First-principles data

BaSrZr2O6 in P4/mmm | G0W0 with the Bethe-Salpeter equation (from r2SCAN) | energy of the lowest-lying direct excitonic state at the G₀W₀+BSE level: 5.37 eV | calculated binding energy of the exciton associated with the optical gap: 0.35 eV
TlCuTe in P2_1/m, (001) facet | r2SCAN+rVV10 | E_vac − E_VBM: 3.58 eV
Mg6MnO8 in Fm-3m | r2SCAN+U+rVV10 | B0: 155 GPa
WAl31 in Pm-3m, (111) surface | r2SCAN | surface energy γ: 0.97 J/m2